DFT results

Within DFT-LDA, the ordered Cd0.5Zn0.5S(11-20) surface [R3m] (thickness t = 4.0 Å) is found to have an E_vac − E_CBM of 3.92 eV.

Within DFT (PBEsol), the (0001) surface of ilmenite CdSnO3 [R-3] (20.0 Å film) is found to have an E_vac − E_CBM of 5.11 eV.

Within DFT (PBEsol), a (10-11)-oriented surface of scandium indium oxide ScInO3 [R-3] (thickness t = 13.2 Å) is found to have a calculated direct band gap of 2.594 eV.

Within DFT-LDA, CuBiOTe [P4/nmm] (remark: doubtful) is found to have a density of states within about 0.2 eV of the Fermi energy of 0.105 states/eV per atom.

the ordered Ge0.5Si0.5O2(1 1 0) surface [C2221] (thickness t = 10.0 Å) was studied in WC, where its E_vac − E_CBM equals 4.52 eV.

Within DFT (PBEsol), a (1 0 0)-oriented surface of ruthenium diboride (RuB2) [Pmmn] (thickness t = 4.3 Å) is found to have a surface energy per unit area of 3.09 J/m^2.

Within SevenNet-l3i5 (machine-learned potential), a neutral Nb_i center in lanthanum yttrium niobium oxide LaYNb2O8 [C2] (24-atom host supercell, chemical potentials taken from the elemental phases) is found to have a defect formation energy of 3.15 eV.

The (11-20) surface of RhCo [P-6m2] (6.5 Å film) was studied in DFT-LDA (remark: doubtful: it includes the strain energy of another functional's geometry), where its surface energy per unit area equals 3.19 J/m^2.

Within r2SCAN meta-GGA, a (1 0 0)-oriented surface of titanium vanadium cobalt silicide TiVCo2Si2 [Pmn21] (thickness t = 7.2 Å) is found to have a workfunction of 4.59 eV.

ordered CuI0.5Br0.5 [P-4m2] was studied in GFN1-xTB (tight binding), where its ΔE_mix vs. F-43m CuI and F-43m CuBr equals 4.561 meV/atom.

Co2FeAl [Fm-3m] was studied in DFT (PBE), where its magnetic moment per atom equals 1.23 μB/atom. In the lab, it shows a saturation moment per atom of 1.32 μB (low temperature compared to Tc, SQUID magnetometry).

the TiNbCN(1 1 0) surface [P4/mmm] (thickness t = 4.4 Å) was studied in PET-MAD-S 1.6 (machine-learned potential), where its surface energy per unit area equals 1.60 J/m^2.

A P_Se center (6-fold site) in a sheet of Sb2SeTe2 (substituted fraction x = 1/4) was studied in DFT-LDA (remark: doubtful), where its workfunction equals 5.26 eV.

Within DFT (PBEsol), Mg2Sc2InGaC4 [I-42m] is found to have a crystallographic density Dx of 4.071 g/cc, a ⟨dNN⟩ of 2.224 angstrom, a unit cell dimension a of 5.400 angstrom, a lattice constant c of 10.38 angstrom, a mean separation ⟨d⟩ between indium and its 6 closest neighbors of 2.500 angstrom and a mean separation ⟨d⟩ between gallium and its 6 closest neighbors of 2.408 angstrom.

A neutral Si_Sn center in HfSnSi2O8 [I-4m2] (periodic cell with 48 atoms) was studied in HSE06@PBE, where its calculated widest gap in the density of states around EF equals 3.997 eV and its calculated occupied-unoccupied gap equals 3.997 eV.

ordered Sr0.25Ca0.75Mg2 [P3m1] was studied in PBE+D3(BJ), where its density of states within about 0.4 eV of the Fermi energy equals 0.616 states/eV per atom.

A neutral Pt_Ni center in platinum nickel telluride PtNiTe2 [P-3m1] (periodic cell with 36 atoms) was studied in DFT (PBE), where its average outward displacement of the defect's nearest neighbors equals 0.070 angstrom and its largest host-atom relaxation distance equals 0.095 angstrom.

The (100) surface of TaNbP2 [Imm2] (6.6 Å film) was studied in DFT (PBE), where its workfunction equals 4.14 eV.

A Si_N center (4-fold site) in NaGe2N3 [Cmc21] (substituted fraction x = 1/18) was studied in r2SCAN meta-GGA, where its cell spin magnetic moment equals 1 μ_B and its largest single-site spin moment (m_max) equals 0.230 μ_B.

Within DFT (PBEsol), a (11-20)-oriented surface of silver (Ag) [R-3m] (thickness t = 7.2 Å) is found to have a density of states within about 0.2 eV of the Fermi energy of 0.244 states/eV per atom.

The (100) surface of rutile SnO2 [P42/mnm] (11.9 Å film) was studied in DFT-LDA, where its E_vac − E_CBM equals 7.12 eV. Experiment gives SnO2 (P42/mnm) an electron affinity of 4.8 eV.

Within DFT (PBEsol), a (11-20)-oriented surface of mercury (Hg) [P6/mmm] (thickness t = 11.2 Å) is found to have a workfunction of 4.18 eV. When Hg (solid) is measured, the work function is 4.49 eV (bulk, stated for liquid or solid).

Within DFT (PBE), GaAl5P2As4 [Cm] is found to have a volume of 22.6 Å3/atom.

Within DFT (PBE), a Ga_Al center in Zr2AlN MAX phase (substituted fraction x = 1/8) is found to have an energy of substitution of -0.20 eV.